Simulation summary

With DFT-PBEsol, we obtain for a sheet of Bi4Sb2S9 an electron affinity of 5.31 eV.
With PBE+D3(BJ), we obtain for a sheet of SnPtS4 in C2/m (2 layers) an electron affinity of 4.80 eV.
With PBE0@PBE, we obtain for a two-dimensional structure of 3R-MoS2 (3-layer slab) (remark: doubtful) an electron affinity of 3.54 eV. Experiment gives MoS2 (P63/mmc) an electron affinity of 4 eV.
With PBE+D3(BJ), we obtain for a two-dimensional structure of skippenite (Bi2Se2Te) (1-layer slab) an electron affinity of 4.70 eV.
Calculations on the (110) surface of MgZnO2 in P4/mmm (6.4 Å film) with PBE+D3 yield an electron affinity of 2.98 eV.
Calculations on a two-dimensional structure of Bi3SbTe6 in Cm (1-layer slab) with HSEsol yield an electron affinity of 4.38 eV.
Calculations on a (110) slab of rocksalt PbSe in Fm-3m (8.8 Å thick) with DFT-HSE06 yield an electron affinity of 3.32 eV. Measurements on PbSe (Fm-3m) find an electron affinity of 4.2 eV.
Calculations on a two-dimensional structure of MoSeTe in P-3m1 (2-layer slab) with PBE0@PBE yield an electron affinity of 2.95 eV.